Computed values

palladium silicide Pd₂Si in P-62m, hexagonal, Sb impurity, rich limits from the elemental reference phases or the onset of spontaneous vacancy formation, neglecting secondary compound phases | RPBE on r2SCAN geometries (remark: the same calculation in r2SCAN missed its lab check; this route is in doubt) | Pd-rich equilibrium activation enthalpy of diffusion via V_Pd, with its most stable site as the zero of energy 5.17 eV | activation energy for Pd-vacancy-mediated diffusion at equilibrium under Si-rich conditions, referenced to the most stable site 1.23 eV